gaseous CoMe2, name: dimethylcobalt / binary-encounter-Bethe (BEB) theory on Hartree-Fock orbitals with an ωB97M-V threshold (remark: not checked against measurements; its ionization threshold is unsure; Hartree-Fock's electronic state may differ from DFT's) / peak total electron-impact ionization cross section: 9.42 Å² / electron energy at the peak of the ionization cross section: 75 eV